DFT results

V3Co [Pm-3n], +2% uniaxial strain along [110]; PET-OMat-S (machine-learned potential); strain energy 3.423 meV atom⁻¹; uniaxial stress (tension positive) 4.404 GPa
Fe2Pt3Pd7 [C2/m], +5.4% shear strain between [010] and [100]; MACE-MPA-0 (machine-learned potential); strain energy 11.53 meV atom⁻¹; σ_shear 4.526 GPa
K2LiScBr6 [I4/m], -0.75% biaxial strain in the (001) plane; PET-OMat-S (machine-learned potential); strain energy 0.262 meV atom⁻¹; mean in-plane normal stress in the tension-positive convention -0.192 GPa
MgMnMo2O8 [P2], -0.5% biaxial strain in the (010) plane; SevenNet-l3i5 (machine-learned potential); strain energy 0.381 meV atom⁻¹; mean in-plane normal stress in the tension-positive convention -1.047 GPa
ferroelectric lithium metaniobate [R3c], +4.5% shear strain between [0001] and [11-20]; DFT (r2SCAN); strain energy 4.144 meV atom⁻¹; σ_shear 2.876 GPa
Mg2AgF5 [Cmcm], -2% biaxial strain in the (001) plane; DFT (r2SCAN); strain energy 4.275 meV atom⁻¹; mean in-plane normal stress in the tension-positive convention -2.810 GPa
Nb2MnIn [P4/mmm], -0.5% biaxial strain in the (001) plane; MACE-MPA-0 (machine-learned potential); strain energy 0.626 meV atom⁻¹; mean in-plane normal stress in the tension-positive convention -1.163 GPa
AgCd2GaSe4 [Cm], +2% biaxial strain in the (010) plane, other dimensions held; SevenNet-0+D3(BJ) (machine-learned potential); strain energy 6.862 meV atom⁻¹; mean in-plane normal stress in the tension-positive convention 1.955 GPa
In6AlSb7 [R3m], +1.5% uniaxial strain along [1-100], other dimensions held; BEEF-vdW; strain energy 1.578 meV atom⁻¹; uniaxial stress (tension positive) 0.925 GPa
Si5C [P2/m], -1.5% biaxial strain in the (001) plane; PET-OMAD-S (machine-learned potential); strain energy 5.433 meV atom⁻¹; mean in-plane normal stress in the tension-positive convention -3.606 GPa
Si2C3 [C2/m], +2% uniaxial strain along [100], other dimensions held; Tersoff (force field) (remark: doubtful: it relaxed to a cell whose proportions differ from the given one's by over 8%); strain energy 7.883 meV atom⁻¹; uniaxial stress (tension positive) 10.89 GPa
Hf2Mn3Fe [R-3m], +2.25% biaxial strain in the (10-10) plane; SevenNet-l3i5 (machine-learned potential); strain energy 7.832 meV atom⁻¹; mean in-plane normal stress in the tension-positive convention 3.879 GPa
palladium monosulfide (PdS) [P63/mmc], -1% biaxial strain in the (0001) plane; MACE-MPA-0 (machine-learned potential); strain energy 0.572 meV atom⁻¹; mean in-plane normal stress in the tension-positive convention -0.502 GPa
V3PdCu [I4mm], +1.5% biaxial strain in the (001) plane; PET-OMat-S (machine-learned potential); strain energy 4.077 meV atom⁻¹; mean in-plane normal stress in the tension-positive convention 3.209 GPa
PdNi5Te6Se2 [R3m], +1% biaxial strain in the (0001) plane; SevenNet-0 (machine-learned potential); strain energy 0.753 meV atom⁻¹; mean in-plane normal stress in the tension-positive convention 0.577 GPa
ditantalum pentoxide (Ta2O5) [Cmmm], +5.4% shear strain between [001] and [100]; DFT (r2SCAN); strain energy 8.481 meV atom⁻¹; σ_shear 3.655 GPa
lithium thioantimonate(III) (Li3SbS3) [R-3], -2% biaxial strain in the (0001) plane; MACE-MPA-0 (machine-learned potential); strain energy 3.150 meV atom⁻¹; mean in-plane normal stress in the tension-positive convention -1.261 GPa
PbSnO3 [I4/mcm], +1.5% biaxial strain in the (001) plane; PET-MAD-S 1.6 (machine-learned potential); strain energy 4.730 meV atom⁻¹; mean in-plane normal stress in the tension-positive convention 3.650 GPa
Hg3S2Se [P63mc], +2% biaxial strain in the (0001) plane; hybrid DFT (HSE06); strain energy 6.746 meV atom⁻¹; mean in-plane normal stress in the tension-positive convention 1.864 GPa
CuAl2S3I [Cm], +1.5% uniaxial strain along [100]; DFT (PBEsol); strain energy 1.150 meV atom⁻¹; uniaxial stress (tension positive) 1.129 GPa
W3Pd2 [I4/mmm], +3% biaxial strain in the (110) plane; PET-OMAD-S (machine-learned potential); strain energy 4.731 meV atom⁻¹; mean in-plane normal stress in the tension-positive convention 1.569 GPa
GaBPAs [R3m], +1.2% biaxial strain in the (0001) plane; BEEF-vdW; strain energy 3.178 meV atom⁻¹; mean in-plane normal stress in the tension-positive convention 2.452 GPa
SrCuMnGe2 [I-4m2], +2% uniaxial strain along [001]; hybrid DFT (HSE06) (remark: doubtful); strain energy 2.159 meV atom⁻¹; uniaxial stress (tension positive) 1.661 GPa
chalcopyrite ZnSnAs2 [I-42d], +1.5% biaxial strain in the (001) plane; DFT (PBEsol); strain energy 2.777 meV atom⁻¹; mean in-plane normal stress in the tension-positive convention 1.250 GPa